First-principles data

According to HSE06-D3(BJ)//r2SCAN+rVV10, the reaction O-H* + Ti(OiPr)4 → O-Ti(OiPr)3* + iPrOH (first ligand exchange) on hydroxylated β-Ga2O3(010) surface (5.8 terminal OH nm⁻², 5.8 bridging OH nm⁻²) (1.37 nm² slab cell) (remark: r2SCAN+rVV10 missed its lab check on barriers; crowded by its periodic images) has an energy barrier measured from the adsorbed state of 0.16 eV, a transition-state energy relative to the separated reactants of -1.53 eV and a barrier for the back reaction of the adsorbed products of 0.18 eV.

According to r2SCAN+rVV10, the reaction Ta(NMe2)5 → Ta(NMe2)4* + NMe2* (dissociative adsorption) on pristine Cu(111) surface (0.88 nm² slab cell) (remark: this method missed its lab check on barriers; crowded by its periodic images) has an energy barrier measured from the adsorbed state of 1.22 eV, a transition-state energy relative to the separated reactants of -0.10 eV, a reverse activation barrier E_a(rev) of 0.71 eV and a ΔE‡_overall, largest rise from any state to a subsequent one of 1.22 eV.

At the r2SCAN on r2SCAN+rVV10 geometries level, the reaction La-O + NH3 → La-NH2 + H-O of one molecule with one La-O bond in a-La2O3 (at one 2.55 Å bond chosen for a low-lying TS, where the attacked La has 6 O neighbors and the leaving O has 4 La, at 89°, 94° and 122° to the bond) (remark: barely checked against measurements; a learned potential made the glass; other bonds change too; probably about 0.2 eV too low, to judge by coupled cluster on molecules; the search is unsure in glasses with a metal; next to no barrier is left with zero-point energy; the attacked bond doesn't fully break) shows an E_TS − E(lowest state of the molecule beside the bond) of 0.09 eV.

According to ωB97M-V//r2SCAN+rVV10, the etch step (*O)2Si(OH)2 + HF(g) + MeOH(g) → (*O)2SiF(OH) + CH3OH(g) + H2O(g) (HF replacing OH, with MeOH as the proton's relay) on SiO2(0001) (α-quartz) with a surface hydroxyl density of 9.7 nm⁻² in the form of geminal silanols (lateral cell area of 1.44 nm²) (remark: r2SCAN+rVV10 missed its lab check on barriers) has an energy barrier from the adsorbed state of 0.62 eV, a transition-state energy relative to the separated reactants of -0.36 eV, an E_TS − E_products(ads) of 0.55 eV and a highest overall barrier between any state and a later state, with the desorption step counted of 0.98 eV.

At the r2SCAN+rVV10 level, the ligand transfer F* + Hacac → acac* + HF, which hands acac to a top Zn atom (originally bonded to 5 F) on ZnF2 (110) surface (lateral cell area of 1.65 nm²) (remark: this method missed its lab check on barriers; a lower path may exist) shows an energy barrier from the adsorbed state of 1.01 eV, a transition-state energy relative to the separated reactants of -0.84 eV and an E_TS − E_products(ads) of 0.05 eV.

According to HSE06-D3(BJ)//r2SCAN+rVV10, the reaction Si2H6(g) → SiH3* + SiH3* (dissociative adsorption; SiH3 goes to the In atom and SiH3 to the As atom) at a threefold atom at the trench's edge and the dimer atom that it bears (bare In and bare As) on clean InAs(001) beta2(2x4) (2.96 nm² slab cell) (remark: r2SCAN+rVV10 missed its lab check on barriers) has an energy barrier measured from the adsorbed state of 1.55 eV, a transition-state energy relative to the separated reactants of 0.75 eV and a ΔE‡_overall, largest rise from any state to a subsequent one of 1.55 eV.

At the rev-vdW-DF2//r2SCAN+rVV10 level, the ligand transfer F* + Ga(NMe2)3 → NMe2* + GaF(NMe2)2, which hands NMe2 to a top Al atom (originally bonded to 6 F) on α-AlF3(01-12) at its sixfold-coordinated site (lateral cell area of 1.92 nm²) (remark: r2SCAN+rVV10 missed its lab check on barriers; the saddle may be that of another motion) shows an energy barrier from the adsorbed state of 1.77 eV, a transition-state energy relative to the separated reactants of -1.10 eV, an E_TS − E_products(ads) of 0.76 eV and a highest overall barrier between any state and a later state, with the desorption step counted of 3.39 eV.

At the r2SCAN+rVV10 level, the reaction N-SiH2Cl* + H → N-SiH2* + HCl (ligand's removal by a hydrogen atom; following N-H* + SiH2Cl2 → N-SiH2Cl* + HCl; the grafted Si is bonded to one NH of the surface) on β-Si3N4 (0001) surface with NH2 and NH densities of 6.0 and 6.0 nm⁻², respectively (1.50 nm² slab cell) (remark: not checked against measurements; a lower path may exist) shows an energy barrier measured from the adsorbed state of 0.72 eV, a transition-state energy relative to the separated reactants of 0.53 eV, a barrier for the back reaction of the adsorbed products of 0.30 eV and an energetic span δE, max(E_j − E_i) with state j after state i, desorption included of 0.72 eV.

According to HSE06-D3(BJ)//r2SCAN+rVV10 with a ωB97M-V cluster correction, the reaction GeCl4(g) → GeCl3* + Cl* (dissociative adsorption; GeCl3 goes to the Ge atom and Cl to the Sn atom) at the two atoms of one dimer (bare Ge and bare Sn) on otherwise H-passivated Ge(001)-2×1 surface (2.56 nm² slab cell) (remark: r2SCAN+rVV10 missed its lab check on barriers; the saddle covers only part of the step) has an energy barrier measured from the adsorbed state of 1.05 eV and a transition-state energy relative to the separated reactants of 0.43 eV.

According to PBE0-D3(BJ) on r2SCAN+rVV10 geometries, the reaction Si-H + CH3OH → Si-OCH3 + H2 of one molecule with one Si-H bond in hydrogenated amorphous silicon carbide (SiC:H) with 42% H (modelled as Si40C44H60) (at the bond with the lowest transition state found) (remark: barely checked against measurements; the glass is a bond-switching model; probably about 0.2 eV too low, to judge by coupled cluster on molecules) has an E_TS − E(lowest state of the molecule beside the bond) of 1.54 eV.

According to r2SCAN+rVV10, the etch step (*Ge)3GeH + CF3(g) → (*Ge)3Ge• + CHF3(g) (CF3• taking H) on (111)-oriented germanium in which every top surface atom carries one H atom (periodic slab with a lateral area of 1.25 nm²) (remark: this method missed its lab check on barriers; no saddle was found; semilocal DFT tends to lower or remove radicals' barriers; the barrier from the intact adsorbed state is unknown) has an activation energy relative to the start of the reaction path of 0.00 eV and a maximum energy increase from any state to any later state along the reaction path, counting desorption of 0.14 eV.

According to PBE0-D3(BJ) on r2SCAN+rVV10 geometries, the reaction Ge-Se + NH3 → Ge-NH2 + H-Se of one molecule with one Ge-Se bond in a-GeSe (attack on Ge bonded to 4 Se, cleaving one typical 2.4 Å bond to Se that bridges 2 Ge at 98°) (remark: barely checked against measurements; a learned potential made the glass; other bonds change too; probably about 0.2 eV too low, to judge by coupled cluster on molecules; includes the molecule's move from another atom, where it may react more easily; a higher saddle may lie on the way) has an E_TS − E(lowest state of the molecule beside the bond) of 1.36 eV.

According to HSE06-D3(BJ)//r2SCAN+rVV10, the ligand transfer O* + GeF4 → O-GeF3* + F*, which hands F to a top Mo atom (originally bonded to 6 O) on clean α-MoO3(010) surface (lateral cell area of 1.29 nm²) (remark: not checked against measurements; the slab may be too thin) has an energy barrier from the adsorbed state of 0.93 eV, a transition-state energy relative to the separated reactants of 0.64 eV, a barrier height for the reverse reaction of 0.15 eV and a max_(i<j) (E_j − E_i) along the reaction path of 0.93 eV.

According to r2SCAN+rVV10, the reaction C2H5* → H* + C2H4(g) (β-hydride elimination; the group's β H atom goes to a surface Al atom that is two bonds from its site) at two neighbouring top atoms (Al-C2H5 and Al-H) on otherwise H-covered AlN(0001) (H on three top atoms in four, 1.00 nm² cell) (remark: not checked against measurements) has an activation energy of 1.02 eV, a barrier for the back reaction of the adsorbed products of 0.02 eV and an energetic span δE, max(E_j − E_i) with state j after state i, desorption included of 2.12 eV.

According to r2SCAN+rVV10, the reaction O-H* + (O)2SiH(NMe2)* → (O)3SiH* + HNMe2 (later ligand exchange; following O-H* + SiH(NMe2)3 → O-SiH(NMe2)2* + HNMe2 and then O-H* + O-SiH(NMe2)2* → (O)2SiH(NMe2)* + HNMe2; the grafted Si is bonded to two O of the surface) on hydroxylated α-Al2O3(0001) with 15.3 bridging OH per nm² (periodic cell with a 1.37 nm² cross section) (remark: this method missed its lab check on barriers; a higher saddle may lie on the way) has an activation energy of 0.80 eV.

According to r2SCAN+rVV10, the reaction Si-H* + Y(MeCp)3 → Si-Y(MeCp)2* + MeCpH (ligand exchange on a hydrogen-ended surface) on Si(100)-(2×1) with a monolayer of hydrogen (one H on every dimerized Si) (periodic cell with a 1.18 nm² cross section) (remark: not checked against measurements) has a reaction barrier with respect to the adsorbed initial state of 1.06 eV, a transition-state energy relative to the separated reactants of 0.41 eV, a transition-state energy relative to the adsorbed products of 0.00 eV and an overall barrier height including desorption, max(E_j − E_i) over all states i and later states j of 1.49 eV.

At the rev-vdW-DF2//r2SCAN+rVV10 level, the reaction SiHCl(g) + H* → SiH2Cl* (insertion in a surface bond) at a surface Si atom on H-terminated 3C-SiC(001)-(2×1) (1.52 nm² slab cell) (remark: not checked against measurements) shows an energy barrier measured from the adsorbed state of 0.17 eV, a transition-state energy relative to the separated reactants of -0.48 eV and a reverse activation barrier E_a(rev) of 1.48 eV.

According to HSE06-D3(BJ)//r2SCAN+rVV10, the reaction MeOH → OMe* + H* (dissociative adsorption) on bare monoclinic HfO2(-111) (periodic cell with a 1.31 nm² cross section) (remark: r2SCAN+rVV10 missed its lab check on barriers) has a reaction barrier with respect to the adsorbed initial state of 0.27 eV, a transition-state energy relative to the separated reactants of -1.21 eV and a reverse activation barrier E_a,r of 0.31 eV.

At the RPBE//r2SCAN+rVV10 level, the etch step (*Ge)2GeCl2 → the surface without it + GeCl2(g) (GeCl2 leaving; once the site has reacted with 1 HCl) on Si0.5Ge0.5(100)-2×1 with one Cl saturating the dangling bond of each dimer atom (at the Ge that starts bonded to Cl at 2.17, Cl at 2.18, Ge at 2.45 and Ge at 2.46 Å, whose 2.45 Å bond breaks, whose 2.46 Å bond breaks, 1.22 nm² cell) (remark: r2SCAN+rVV10 missed its lab check on barriers; includes the strain of a crowded layer; one random arrangement of the alloy) shows an activation energy of 0.95 eV, a transition-state energy relative to the adsorbed products of 0.80 eV and a maximum energy increase from any state to any later state along the reaction path, counting desorption of 0.95 eV.

At the rev-vdW-DF2//r2SCAN+rVV10 level, the reaction SiH3CH3(g) → SiH2CH3* + H* (dissociative adsorption) at the two atoms of one dimer (bare Ge and bare Ge) on clean Ge0.875Sn0.125(001)-2×1, strained to the lattice of Ge (−1.9%) (2.56 nm² cell) (remark: r2SCAN+rVV10 missed its lab check on barriers; a lower path may exist; one random arrangement of the alloy) shows an energy barrier measured from the adsorbed state of 0.82 eV, a transition-state energy relative to the separated reactants of 0.41 eV, a reverse activation barrier E_a(rev) of 1.46 eV and a ΔE‡_overall, largest rise from any state to a subsequent one of 0.82 eV.

At the r2SCAN on r2SCAN+rVV10 geometries level, the reaction In-O + NH3 → In-NH2 + H-O of one molecule with one In-O bond in a-InGaZnO4 (at one 2.27 Å bond picked for a low product, with the attacked In bonded to 5 O, and the leaving O to 1 Ga, 2 Zn and 1 In at angles of 90°, 95° and 118° to the bond) (remark: barely checked against measurements; a learned potential made the glass; other bonds change too; probably about 0.2 eV too low, to judge by coupled cluster on molecules; the search is unsure in glasses with a metal; includes the molecule's move from another atom, where it may react more easily; the attacked bond doesn't fully break) shows an E_TS − E(lowest state of the molecule beside the bond) of 1.93 eV.

At the HSE06-D3(BJ)//r2SCAN+rVV10 level, the etch step *YF3 + *O + HF(g) + HF(g) → *YF3-F + *O-H + HF(g) (HF splitting its H-F bond over YF3 and O, with a second HF as the proton's relay) on bixbyite Y2O3(111) with a fluorinated surface holding 9.3 F per nm² (periodic slab with a lateral area of 1.94 nm²) (remark: not checked against measurements; the surface has many forms, and lower ones may exist) shows an activation energy E_a with respect to the adsorbed reactant state of 0.98 eV, a transition-state energy relative to the separated reactants of -0.36 eV and a transition-state energy relative to the adsorbed products of 0.58 eV.

According to RPBE//r2SCAN+rVV10, the reaction MeOH → OMe* + H* (dissociative adsorption) on clean r-TiO2(110) (1.15 nm² slab cell) (remark: r2SCAN+rVV10 missed its lab check on barriers; sensitive to the slab's thickness) has an energy barrier measured from the adsorbed state of 0.27 eV, a transition-state energy relative to the separated reactants of -0.14 eV and a reverse activation barrier E_a(rev) of 0.44 eV.

According to r2SCAN+rVV10, the etch step *Zn + *SH + HF(g) + H2O(g) → *Zn-F + H2O(g) + H2S(g) (HF turning SH into H2S, with H2O as the proton's relay) on zinc-blende ZnS(110), with one H2S for each top Zn, a third of them split into SH and H (1.22 nm² cell) (remark: not checked against measurements; a lower path may exist; the reference surface relaxed to a lower form) has an energy barrier from the adsorbed state of 1.10 eV and a transition-state energy relative to the separated reactants of -0.10 eV.